Within r2SCAN, a (112̄0)-oriented surface of 3R-AgGaO₂ (d_slab = 4.5 Å) is found to have an EA of 4.21 eV.
Within LDA, tetragonal LiAl (I4₁/amd) (with -0.75% equibiaxial strain applied parallel to (001)) (remark: doubtful: the k-mesh, or the interpolation on it, may be too coarse) is found to have a D(E) averaged from about 0.4 eV below to about 0.4 eV above E_F of 0.170 states/eV per atom.
A (112̄0)-oriented surface of rhombohedral MoSiC₂ (R3m) (d_slab = 7.8 Å) was studied in PBE, where its WF equals 4.57 eV.
A neutral missing W atom (VW) (site 3 of 3) in orthorhombic NbW₃S₈ (Pmm2) (supercell size: 24 atoms, reference: pure elements) was studied in PBE+D3(BJ), where its ΔE_f equals 6.42 eV.
Experiment gives bulk TiO2 (rutile, P42/mnm) a smallest direct gap of 3.2 eV. A (001)-oriented surface of rutile TiO₂ (P4₂/mnm) (d_slab = 7.4 Å) was studied in PBE, where its calculated minimum direct energy gap equals 1.646 eV.
Substitutional Ge on the Sn site (GeSn) (site 1 of 2) in orthorhombic HfSn₂SiO₈ (Cmm2) (1-in-8 replacement) was studied in PBE, where its calculated largest gap near E_F equals 1.932 eV and its calculated energy gap between occupied and unoccupied states equals 1.932 eV.
A (110)-oriented surface of tetragonal ScInN₂ (P4/mmm) (d_slab = 4.6 Å) was studied in rev-vdW-DF2, where its WF equals 4.11 eV.
Within r2SCAN, rhombohedral YLuS₃ (R32) is found to have an electron band mass of 0.91 m₀.
Substitutional Ga on the Ge site (GaGe) (site 1 of 3) in monoclinic Ge₄SeS₃ (Cm) (1-in-16 replacement) was studied in PBE, where its unit cell dimension a equals 11.54 angstrom, its unit-cell parameter b equals 7.588 angstrom, its lattice constant c equals 4.246 angstrom, its average distance from the dopant site to its 6 nearest neighbors equals 2.850 angstrom and its ΔV_atom/V_atom equals 6.527 %.
rhombohedral CoAlO₃ (R3̄) was studied in PBEsol, where its calculated band gap E_g equals 1.16 eV.
Within vdW-DF-cx, substitutional Ag on the Rh site (AgRh) in orthorhombic Ru₅Rh (Pmm2) (Ag doping level: 25%) is found to have a D(E) averaged from about 0.4 eV below to about 0.4 eV above E_F of 0.954 states/eV per atom.
A (101̄1)-oriented surface of hcp Rh (d_slab = 8.3 Å) was studied in PBE, where its ⟨d_NN⟩ equals 2.661 angstrom, its film thickness (nucleus to nucleus) equals 6.439 angstrom and its shortest interatomic contact equals 2.654 angstrom.
The (010) surface of HfZrO4 (Cmmm) (13.8 Å film) was studied in HSE06@PBE, where its calculated minimum direct energy gap equals 5.484 eV.
Within mBJ, trigonal GaBN₂ (P3m1) is found to have a calculated band gap E_g of 4.22 eV.
As measured, ZnO (P63mc) has a work function of 4.6 eV (catalyst support, n-type). A (110)-oriented surface of rock salt ZnO (d_slab = 10.6 Å) was studied in PBEsol+D3(BJ), where its WF equals 5.15 eV.
A sheet of B2CSe was studied in LDA (remark: doubtful), where its EA equals 3.53 eV.
Within r2SCAN, monoclinic NbWSe₄ (Cm) (remark: doubtful: it includes the strain energy of another functional's geometry) is found to have a ΔH_f of -0.78 eV per atom.
cubic Sc₃AlN₄ (Pm3̄m) was studied in LDA, where its bulk elastic modulus equals 229 GPa.
Within PBEsol, the (001) surface of reidite (ZrSiO4) (I41/a) (7.8 Å film) is found to have a calculated minimum direct energy gap of 4.244 eV.
Within PBE, monoclinic In₃Al₃As₂PBi₃ (Cm) is found to have a bulk elastic modulus of 44 GPa.
A neutral W-on-Nb antisite in NbWS4 (Pmmn) (24-atom cell) was studied in PBE+D3(BJ) (remark: doubtful), where its D(E) averaged from about 0.4 eV below to about 0.4 eV above E_F equals 0.338 states/eV per atom.
Within PET-OMat-S (machine-learned potential), the (001) surface of Cr3Se4 (C2/m) (16.8 Å film) is found to have a surface energy γ of 1.00 J/m².
The (11-20) surface of Pb4SnSe5 (R-3m) (4.3 Å film) was studied in r2SCAN, where its EA equals 3.17 eV.
Within PBEsol, rhombohedral Ga₄AlN₃P₂ (R3m) is found to have a unit cell dimension a of 3.417 angstrom, a lattice constant c of 42.59 angstrom, a crystal density of 4.742 g cm⁻³, a ⟨d_NN⟩ of 2.032 angstrom and a shortest interatomic contact of 1.885 angstrom.